DFT results

tetragonal ZrIr2Pd [P4/mmm, no. 123] by r²SCAN → average QTAIM charge of Zr 1.84 e, average QTAIM charge of Ir -0.73 e, average QTAIM charge of Pd -0.38 e
monoclinic LiSbBr4 [P2/m, no. 10], antimony-121 Mössbauer spectra by r²SCAN+rVV10 → δ(Sb) relative to InSb -9.82 mm/s, quadrupole coupling eQV_zz at the Sb site 4.66 mm/s, Sb-site V_zz -10.6 ×10²¹ V/m², (V_xx − V_yy)/V_zz at the Sb site 0.15
rhombohedral Sc3In3TiSe8 [R-3m, no. 166] by r²SCAN+rVV10 → interband contribution to ε_2 at 3 eV 12, interband contribution to ε_2 at 5 eV 11
SrPtSbO6 [P312] by r²SCAN → interband contribution to ε_2 at 0.5 eV 7.1, interband contribution to ε_2 at 0.75 eV 1.8, interband contribution to ε_2 at 1 eV 0.08, interband contribution to ε_2 at 1.25 eV 2.5, interband contribution to ε_2 at 1.5 eV 1.8, interband contribution to ε_2 at 2 eV 0.90
Ca7Al10 [R-3m] by r²SCAN → spectral width of the hyperbolic regime 0.00 eV, ⟨ε_2^inter⟩ (800–2500 nm) 38
orthorhombic CuMnHfSe4 [Imma, no. 74] by r²SCAN → Cu 3d partial density of states at the Fermi level per eV per Cu atom 0.25, Mn 3d partial density of states at the Fermi level per eV per Mn atom 0.35, Hf 5d partial density of states at the Fermi level per eV per Hf atom 0.16, Se 4p partial density of states at the Fermi level per eV per Se atom 0.30
orthorhombic Zn3V2O8 [Cmce, no. 64] by r²SCAN → ∂E_g/∂p -6.4 meV/GPa, calculated volumetric deformation potential of the energy gap 0.83 eV, calculated V(∂E_g^dir/∂V) 0.88 eV, bulk modulus (K) 130 GPa; vs lab value: bulk modulus 120 GPa (298 K, X-ray diffraction)
orthorhombic V2Pd6Zn [Fmmm, no. 69] by r²SCAN → V-site V_zz -1.58 ×10²¹ V/m², (V_xx − V_yy)/V_zz at the V site 0.45, absolute value of the nuclear quadrupole coupling constant of vanadium 1.98 MHz, highest zero-field quadrupole resonance frequency of the V nuclei 0.416 MHz, Zn-site V_zz 1.24 ×10²¹ V/m², (V_xx − V_yy)/V_zz at the Zn site 0.78
cubic HfNi7 [Fm-3m, no. 225] by r²SCAN → D(E_F) 0.93 per eV per atom
orthorhombic CaAg2SiS4 [I222, no. 23] by r²SCAN shifted to the HSE06 gap → calculated onset energy in excess of the band gap E_g 1.42 eV, photon energy at which the direct absorption coefficient reaches 10 μm⁻¹ 3.54 eV, absorption coefficient at 589 nm from direct transitions 0.036 per μm, limiting efficiency of a 0.5-micrometre-thick solar cell based on the direct absorption spectrum 4.3 %
orthorhombic SrLaAuTe3 [Cmcm, no. 63] by r²SCAN+rVV10 → electron effective mass m* 0.73 m_0
orthorhombic YAlSn [Cmcm, no. 63] by r²SCAN → shear modulus μ 40.4 GPa, Young's modulus (Y) 102 GPa, negative ratio of transverse to axial strain 0.26, density ρ 5.50 g cm⁻³, bulk modulus (K) 71.2 GPa, Ranganathan–Ostoja-Starzewski anisotropy index 0.78